Calculated properties

When gaseous Re(C7H15O2)O3 (C7H15O2 has SMILES COC(C)(C)C(C)(C)[O-]) (from the crystal with space group Pbca, 8 formula units per primitive cell) is calculated with rev-vdW-DF2, the permanent dipole moment is 7.50 D and the mean Re–O bond distance is 1.908 Å.